Q: What does GGA-PBEsol give for orthorhombic GeSiVZr (No. 25) (external pressure of 2.5 GPa)?
A: The lattice constant a is 3.600 Å, the lattice constant b is 7.279 Å, the lattice constant c is 4.799 Å, the density is 6.413 g/cm³, the mean distance to the nearest neighbour is 2.549 Å and the shortest distance from Ge to its first shell of neighbours is 2.499 Å.

Task: estimate the r2SCAN meta-GGA result for trigonal Ge₂Mg₃NiO₈ (No. 164).
Answer: magnetic moment 0.00 μB per atom